First-principles data

- Zr4PdAg3 (P4/mmm): r²SCAN computed bandgap 0.00 eV
- Tl2CaF4 (No. 139): PET-MAD-S 1.6 (machine-learned potential) (remark: without LO-TO splitting) highest-frequency Γ mode without LO–TO splitting 432 cm-1
- LaGaO2S (No. 99): r2SCAN+rVV10 (remark: doubtful) hole effective mass mh* harmonically averaged over directions 0.747 m₀
- SrCa3Te2S2 (No. 65): r²SCAN average distance d_avg from Te to the 6 nearest atoms 3.079 Å
- V2AlC MAX phase (P63/mmc): PBEsol atomic volume 11.7 Å^3/atom
- Nb2Ru (No. 164): PET-OMAD-S (machine-learned potential) formation enthalpy -0.21 eV per atom
- Y6NbS12 (No. 148): PBEsol computed bandgap 0.00 eV
- HfGeO4 (No. 141): HSE06 computed bandgap 6.25 eV
- Co2Sn3Pb (No. 42), at 4 GPa: r²SCAN frequency of the lowest Γ-point optical mode (negative values denote imaginary frequencies) 95.94 cm-1
- Ga5N4As (No. 44): LDA (remark: doubtful: it includes the strain energy of another functional's geometry) formation enthalpy -0.53 eV per atom
- HfSnO4 (No. 15), +0.75% biaxial strain in the (100) plane: r²SCAN frequency of the lowest Γ-point optical mode (negative values denote imaginary frequencies) 107.4 cm-1, mean electronic dielectric constant ε∞ 4.540, orientationally averaged refractive index in the long-wavelength limit 2.131
- CrRh (No. 51): LDA density of states within about 0.2 eV of the Fermi energy 1.026 states/eV per atom, average vF 3.441 10⁵ m/s
- Rb2AuCl (Cmcm), +2.4% uniaxial strain along [010]: PBEsol (remark: without LO-TO splitting) highest-frequency Γ mode without LO–TO splitting 135 cm-1
- TlInTi2O7 (No. 5): SevenNet-0 (machine-learned potential) atomic volume 14.6 Å^3/atom
- L12 PtPd3 (Pm-3m), -3% biaxial strain in the (001) plane: r²SCAN density of states within about 0.2 eV of the Fermi energy 1.701 states/eV per atom, elastic strain energy 15.90 meV atom⁻¹, average in-plane stress (σxx + σyy)/2 (tensile > 0) -6.268 GPa
- KNa2VO4 (No. 121), at 2.5 GPa: PBEsol frequency of the lowest Γ-point optical mode (negative values denote imaginary frequencies) 142.9 cm-1, mean electronic dielectric constant ε∞ 2.935, orientationally averaged refractive index in the long-wavelength limit 1.713, extraordinary minus ordinary refractive index 0.007